DFT results

r2SCAN+rVV10 predicts that tetragonal O8 Si1 Zr3 [I-42m] has a magnetic moment of 0.00 μ_B/atom.

DFT-r2SCAN gives orthorhombic Ni2 Os1 [Immm] a magnetic moment of 0.33 μ_B/atom.